Task: estimate the GGA-PBE result for H_N in C1 N1 Ta2 (No. 51) (sublattice concentration 1/8) (remark: doubtful: it includes the strain energy of another functional's geometry).
Answer: substitution energy 3.42 eV

Q: What does DFT-LDA give for F14 Ge1 Si1 Tl6 (No. 65)?
A: The calculated Eg is 3.35 eV.

Task: estimate the optB88-vdW result for V_Zn× in Mg1 O2 Zn1 (No. 115) (32 atoms per supercell).
Answer: calculated largest eigenvalue gap in the neighborhood of the Fermi level 2.259 eV and calculated HOMO-LUMO energy gap ΔEHL 0.000 eV
Experiment gives Mg0.5Zn0.5O (alloy) a band gap of 4.5 eV (film, metastable solid solution).

Q: What does PW91 give for the (110) surface of WMoSi4 (P4/mmm) (9.0 Å film) (remark: doubtful: it includes the strain energy of another functional's geometry)?
A: The surface energy γ is 2.15 J m⁻².